{"formula": "Cs2FeNiO4", "sg": "#17", "xc": "r2SCAN+U", "maximum local magnetic moment [μB]": 3.63, "magnetic polarization J [T]": 0.00, "energy advantage of parallel spin alignment over the best alternative arrangement [meV per magnetic atom]": -339}
{"formula": "Au2IrO3", "sg": "Pm", "xc": "r²SCAN", "remark": "the magnetic order is undecided", "maximum local magnetic moment [μB]": 0.32, "magnitude of the spin polarisation P at the Fermi energy [%]": 0.00, "energy advantage of parallel spin alignment over the best alternative arrangement [meV per magnetic atom]": 0.0}
{"formula": "CoFeLiNbP2", "sg": "#115", "xc": "r²SCAN", "maximum local magnetic moment [μB]": 1.49, "magnetic polarization J [T]": 0.00, "magnitude of the spin polarisation P at the Fermi energy [%]": 0.00}
{"formula": "AlBe7Ge4La8Si4", "sg": "#186", "xc": "r²SCAN", "remark": "the magnetic order is undecided", "maximum local magnetic moment [μB]": 0.17, "magnetic polarization J [T]": 0.09, "magnitude of the spin polarisation P at the Fermi energy [%]": 28}